Calculated properties

orthorhombic ordered W0.5Mo0.5N [Pmc21] | PET-MAD-S 1.6 (machine-learned potential) | volume 10.1 Å³/atom
monoclinic Ta2Nb3TiC6 [Pm] | PET-OMat-S (machine-learned potential) (remark: without LO-TO splitting) | highest zone-center phonon 652 cm-1
rhombohedral ordered Mg0.4Zn0.6O [R3m], -1.5% biaxial strain in the (11-20) plane | rigid-ion Morse (force field) | volume 11.7 Å³/atom
orthorhombic KLaZr2O6 [Amm2] | DFT (PBE) | formation energy -3.18 eV/atom
orthorhombic MgHf2O5 [Cmcm] | DFT (r2SCAN) | theoretical band gap 5.51 eV
rhombohedral CuAlTi2O6 [R3], +2.4% biaxial strain in the (0001) plane | DFT (PBEsol) | lowest optical phonon at the zone centre (negative if imaginary) 74.38 cm⁻¹
trigonal Al3AsSb2 [P3m1], +3% uniaxial strain along [11-20] | PET-OMat-S (machine-learned potential) | energy relative to the unstrained cell 5.700 meV/atom | uniaxial stress, positive in tension 2.160 GPa
monoclinic Bi4SSe3I4 [Pm] | PBE+D3(BJ) (remark: doubtful) | hole mass (harmonic mean over directions) 0.731 m_e